First-principles data

Q: What does LC-ωPBE-D3(BJ)/SMD//B3LYP-D4 give for the aqueous Si(OSiH$_3$)(OH)$_2$–F + H2O reaction (Si–F cleavage assisted by HF, cluster model of fluorinated SiO$_2$) (3 additional explicit water molecules, 1 M etchant, associative pathway, not the lowest path found) (remark: this method missed its lab check)?
A: The Gibbs free energy of activation ΔG‡ at 25 °C for the greatest climb from the reactants or any previously reached minimum is 78.9 kJ/mol.